Computed values

| crystal | space group | case | functional | remark | isotropic part of the ¹⁸⁹Os hyperfine tensor [MHz] |
|---|---|---|---|---|---|
| wurtzite ZnO | - | osmium incorporated on the zinc sublattice, charge +1, spin 3/2, about Cs symmetry, nucleus: Os with 5 O at 1.96 to 2.25 Å, part of the defect and with the most spin | DD-PBE0 on HSE06 geometries | transition-metal guests' couplings missed their lab check; the ground state is unsure; much of the isotropic part may be the PAW potential's error; the PAW potential made test molecules' isotropic parts too large; the orbital term is left out, and may be large; the isotropic part lacks core polarization | -2.70 |
| monoclinic HfO2 | P21/c | Os on Hf's site, charge +2, spin 1, about C1 symmetry, nucleus: Os with 7 O at 1.88 to 2.09 Å, part of the defect and with the most spin | HSE06 | transition-metal guests' couplings missed their lab check; much of the isotropic part may be the PAW potential's error; the PAW potential made test molecules' isotropic parts too large; the orbital term is left out, and may be large; the isotropic part lacks core polarization; in a test radical the isotropic part was over 25% off the all-electron value | -309 |